Q: What does transition-state theory on r2SCAN+rVV10 give for the reaction Mo(CO)6 → Mo(CO)5* + CO* at a full inhibitor layer of ethanol (bound by EtOH → C2H5O* + ½ H2; 6.7 per nm²), less one molecule per cell, on bare W(110) (1.48 nm² cell, gas at 10 Pa) (remark: not checked against measurements; from a constrained structure, not a true saddle; other bonds change too; the inhibitors move aside, over an unknown barrier; the reference layer relaxed to a lower form; the top may be a constrained point on the way into the layer; with estimated vibrations)?
A: The log10 of the rate constant of the reverse reaction in s⁻¹ at 250 °C is -20.3.

Task: estimate the transition-state theory on r2SCAN+rVV10 result for the reaction Hf(NMe2)4 → C8H23HfN4* + H* (by C-H scission, on the surface's metal atoms; Hf(NMe2)4 = tetrakis(dimethylamido)hafnium) at a full inhibitor layer of bis(dimethylamino)dimethylsilane (bound by SiMe2(NMe2)2 → SiC4H12N* + C2H6N*; 1.1 per nm²), less one molecule per cell, on clean TiN(100) (in-plane cell area 1.78 nm², pressure of the gas 10 Pa) (remark: not checked against measurements; no path to this product was searched; with estimated vibrations).
Answer: log10 of the rate constant of the reverse reaction in s⁻¹ at 250 °C -3.8

Q: What does transition-state theory on rev-vdW-DF2//r2SCAN+rVV10 give for the reaction HexSH → C6H13S* + H* (by S-H scission; HexSH = hexanethiol) on bare Cu(111) slab (in-plane cell area 0.88 nm², pressure of the gas 10 Pa) (remark: this method missed its lab check on sticking probabilities)?
A: The log10 of the rate constant of the reverse reaction in s⁻¹ at 250 °C is 4.5 and the log10 of the reaction probability at 250 °C is 0.0.

Task: estimate the transition-state theory on optB88-vdW//r2SCAN+rVV10 result for the reaction [C4H7O]* + Hf(MeCp)2Me(OMe) → Me* + [C4H7O]Hf(MeCp)2(OMe)* (Hf(MeCp)2Me(OMe) = methoxo(methyl)bis(methylcyclopentadienyl)hafnium) at a full inhibitor layer of butanal (bound by butanal → C4H7O* + ½ H2; 3.8 per nm²) on bare Ru(0001) (1.57 nm² cell, gas at 10 Pa) (remark: not checked against measurements; a product has no bond to the surface, and might desorb; an unconfirmed saddle; with estimated vibrations).
Answer: log10 of the rate constant of the reverse reaction in s⁻¹ at 250 °C -4.6

Q: What does transition-state theory on optB88-vdW//r2SCAN+rVV10 give for the reaction O-H* + TiCl4 → O-TiCl3* + HCl on a-HfO2 (6.7 OH/nm²) (in-plane cell area 1.19 nm², pressure of the gas 10 Pa) (remark: r2SCAN+rVV10 missed its lab check on sticking probabilities; one patch of a glass that a learned potential made)?
A: The log10 of the rate constant of the reverse reaction in s⁻¹ at 250 °C is 7.8 and the log10 of the reaction probability at 250 °C is 0.0.

Q: What does transition-state theory on HSE06-D3(BJ)//r2SCAN+rVV10 give for the reaction O-H* + Si(NCO)4 → O-Si(NCO)3* + HNCO on a-SiO2 (4.1 OH/nm²) (in-plane cell area 1.45 nm², pressure of the gas 10 Pa) (remark: r2SCAN+rVV10 missed its lab check on sticking probabilities; one patch of a glass that a learned potential made; the slab has a lower form)?
A: The log10 of the rate constant of the reverse reaction in s⁻¹ at 250 °C is 0.5 and the log10 of the reaction probability at 250 °C is -9.6.

Task: estimate the transition-state theory on optB88-vdW//r2SCAN+rVV10 result for the reaction MoOCl4 → MoOCl3* + Cl* at a full inhibitor layer of pyridine (bound by pyridine → C5H4N* + ½ H2; 4.6 per nm²), less one molecule per cell, on bare Mo(110) slab (in-plane cell area 1.54 nm², pressure of the gas 10 Pa) (remark: not checked against measurements; from a constrained structure, not a true saddle; the inhibitors move aside, over an unknown barrier; with estimated vibrations).
Answer: log10 of the rate constant of the reverse reaction in s⁻¹ at 400 °C 12.0 and log10 of the reaction probability at 400 °C 0.0